Computed values

Compound, Space group, Case, Theory, Remark, Effective mass of electrons [m_0]
Ga2BAl3N6, P31m, -, LDA, -, 0.31
CdZn2Te3, C2221, +1.5% biaxial strain in the (100) plane, revPBE+D3, -, 0.08
YAgSTe, Pmm2, (001)-plane biaxial strain: -1%, r²SCAN, doubtful, 0.47
Ga2Al2SbPAs2, Ama2, -, TPSS, -, 0.15
RbKAl2H8, Cmmm, -, PBEsol, -, 0.39
Mg2Zn3O5, R3m, -, PBEsol, -, 0.22
BaHgGeSe4, Ama2, +5.4% shear deformation between [001] and [010], LAK, -, 0.48
LaHO2, P21/m, (001)-plane biaxial strain: -3%, PBEsol, -, 0.56